DFT results

Task: estimate the r2SCAN result for cleavage along a (0001) plane doped with Ir at Ru sites in Ru (ruthenium) in P63/mmc, no. 194 (3.95 Ir per nm² or 1 per 4 primitive cells of the plane, neutral cell, cut between atomic planes 2.13 Å apart).
Answer: rigid decohesion energy at an opening of 0.25 Å 0.475 J/m², rigid decohesion energy at an opening of 0.45 Å 1.206 J/m², rigid decohesion energy at an opening of 0.51 Å 1.439 J/m², rigid decohesion energy at an opening of 0.65 Å 1.979 J/m², rigid decohesion energy at an opening of 0.9 Å 2.878 J/m² and rigid decohesion energy at an opening of 1.4 Å 4.238 J/m²

Task: estimate the PBEsol result for decohesion at a (0001) layer of interstitial boron atoms in Co (cobalt) in P63/mmc, no. 194 (4.78 B per nm² or 1 per 4 primitive cells of the plane, neutral cell, cut between atomic planes 1.98 Å apart).
Answer: rigid decohesion energy at an opening of 2.2 Å 5.022 J/m² and rigid separation energy in the large-separation limit 5.366 J/m²